PBEsol on HSE06 geometries gives a S–C defect pair (S(O)–C(O)) in monoclinic HfO₂ (P2₁/c, monoclinic) (charge -1, spin 1/2, on the O site with 4 Hf at a mean 2.20 Å and the O site with 3 Hf at a mean 2.08 Å, about C1 symmetry, nucleus: Hf with 6 O at 2.08 to 2.31 Å and 1 C at 2.17 Å, 2.17 Å from the atom with the most spin) (remark: this charge is never the stable one) a Voronoi spin population of the atom of 0.087 electrons.
PBEsol on HSE06 geometries predicts that a B–Al defect pair (B(C)–Al(Si)) in 4H-SiC (4H polytype, charge -1, spin 1/2, on the hexagonal site of Si and the quasi-cubic site of C, about Cs symmetry, nucleus: Si with 3 C at 1.89 to 1.90 Å and 1 B at 1.91 Å, 1.91 Å from the atom with the most spin) has a Voronoi spin population of the atom of 0.015 electrons.
r2SCAN on HSE06 geometries gives N on P's site next to a vacancy of Ga in zinc-blende GaP (F-43m) (charge -2, spin 1/2, about C1 symmetry, nucleus: P with 4 Ga at 2.36 to 2.41 Å, 3.96 Å from the atom with the most spin) a Voronoi spin population of the atom of 0.041 electrons.
HSE06 hybrid DFT predicts that a Cd–Cd defect pair (Cd(In)–Cd(In)) in zinc-blende InP (F4̄3m, cubic) (charge -1, spin 1/2, about C2v symmetry, nucleus: P with 2 In at 2.52 Å and 2 Cd at 2.60 Å, with the most spin) (remark: probably depends on the cell's size) has a Voronoi spin population of the atom of 0.325 electrons, a net s-electron spin within the atom's projector augmented-wave sphere of 0.005 electrons and an integrated p spin density inside the atomic PAW sphere of 0.180 electrons.